DFT results

Within revPBE, MoRu3 [No. 187] is found to have an electronic DOS in a window of about ±0.2 eV centered on the Fermi energy of 0.982 states/eV per atom and a ⟨vF⟩ of 4.650 10⁵ m/s.
Within PBEsol, La2RuScO6 [P4/mmm] (at 3 GPa) is found to have an electronic DOS in a window of about ±0.2 eV centered on the Fermi energy of 0.339 states/eV per atom and a spin polarization near EF of -19.12 %.